{"compound": "a-GeS2", "system": "one H2 molecule, at the bottleneck in one periodic cell, closest contact 2.56 Å between H of the gas and S of the glass, opening centred 2.27 Å from the nearest atom of the undisturbed structure", "method": "r2SCAN on r2SCAN+rVV10 geometries", "remark": "not checked against measurements; a learned potential made the glass; the top is approximate, as no saddle converged", "activation energy of permeability (peak of the lowest-barrier path across the glass, gas-phase reference) [eV]": 0.39, "diffusion barrier (highest point on the lowest-barrier path through the glass, relative to the lowest-energy site) [eV]": 0.43}
{"compound": "hydrogenated amorphous SiCN with 39 atomic percent hydrogen (simulated as Si36N22C28H54)", "system": "one NO molecule, at the bottleneck in one periodic cell, closest contact 2.21 Å between N of the gas and H of the glass, opening centred 2.06 Å from the nearest atom of the undisturbed structure", "method": "r2SCAN+rVV10", "remark": "not checked against measurements; the glass is a bond-switching model; the search can miss sites where the gas takes an electron or reacts; the barrier is only a lower bound for its path; the top is approximate, as no saddle converged", "activation energy of permeability (peak of the lowest-barrier path across the glass, gas-phase reference) [eV]": -0.06, "diffusion barrier (highest point on the lowest-barrier path through the glass, relative to the lowest-energy site) [eV]": 0.24, "ZPE-corrected minus uncorrected permeation barrier [eV]": 0.03}